{"compound": "alpha-aluminum oxide", "space_group": "R-3c", "system": "(Hf_Al + V_O) complex, charge -2, spin 1/2, about C1 symmetry, nucleus: Hf with 5 O at 2.10 to 2.33 Å, part of the defect and with the most spin", "method": "PBEsol on HSE06 geometries", "local spin population from Voronoi analysis [electrons]": 0.404}
{"compound": "gallium phosphide (GaP)", "system": "Sn_P, charge +1, spin 1, about C3v symmetry, nucleus: P with 4 Ga at 2.34 to 2.36 Å, 3.9 Å from the atom with the most spin, mean of 3 alike", "method": "DD-PBE0 on HSE06 geometries", "remark": "the ground state is unsure", "local spin population from Voronoi analysis [electrons]": 0.019}
{"compound": "4H-silicon carbide", "system": "(Mg_Si + Si_C) complex, 4H polytype, charge +3, spin 1/2, on the quasi-cubic site of C and the quasi-cubic site of Si, about Cs symmetry, nucleus: Si with 3 C at 1.86 to 1.89 Å, 3.25 Å from the atom with the most spin", "method": "DD-PBE0 on HSE06 geometries", "local spin population from Voronoi analysis [electrons]": -0.020}
{"compound": "ferroelectric orthorhombic hafnia", "system": "Ta_Hf, charge -2, spin 1/2, about C1 symmetry, nucleus: Hf with 7 O at 2.05 to 2.44 Å, 3.09 Å from the atom with the most spin", "method": "PBEsol on HSE06 geometries", "remark": "this charge is never the stable one; the electron may be partly the host's own", "local spin population from Voronoi analysis [electrons]": 0.101}
{"compound": "germanium (Ge)", "system": "(Ga_Ge + V_Ge) complex, at the measured lattice, charge -2, spin 1/2, about Cs symmetry, nucleus: Ge with 4 Ge at 2.45 to 2.48 Å, 4.29 Å from the atom with the most spin, mean of 2 alike", "method": "DD-PBE0 on HSE06 geometries", "remark": "probably depends on the cell's size; sensitive to the k-mesh", "local spin population from Voronoi analysis [electrons]": 0.019}
{"compound": "HfZrO4", "space_group": "Pc", "system": "Al on Zr's site next to Y on Zr's site, polar orthorhombic phase, Hf and Zr in alternate (001) planes, charge -1, spin 1/2, about C1 symmetry, nucleus: Hf with 7 O at 2.06 to 2.32 Å, 3.58 Å from the atom with the most spin", "method": "PBEsol on HSE06 geometries", "remark": "this charge is never the stable one", "local spin population from Voronoi analysis [electrons]": -0.001}
{"compound": "silicon (Si)", "system": "(Pt_Si + Li_i) complex, charge 0, spin 1/2, about C1 symmetry, nucleus: Pt with 4 Si at 2.34 to 2.36 Å and 1 Li at 2.50 Å, part of the defect and with the most spin", "method": "PBEsol on HSE06 geometries", "remark": "the ground state is unsure", "local spin population from Voronoi analysis [electrons]": 0.177}
{"compound": "hexagonal La2O3", "space_group": "P-3m1", "system": "F on O's site next to Si on La's site, charge +1, spin 1/2, on the O site with 6 La at a mean 2.73 Å, about C1 symmetry, nucleus: La with 7 O at 2.40 to 2.86 Å, 3.8 Å from the atom with the most spin", "method": "DD-PBE0 on HSE06 geometries", "remark": "this charge is never the stable one; the cell is far too small for this state", "local spin population from Voronoi analysis [electrons]": 0.125}